Computed values

We ran rSCAN on PtCuGaIn (F4̄3m, No. 216) and found that its density of states within about 0.2 eV of the Fermi level is 0.231 states/eV per atom and its mean Fermi velocity is 11.46 10⁵ m/s.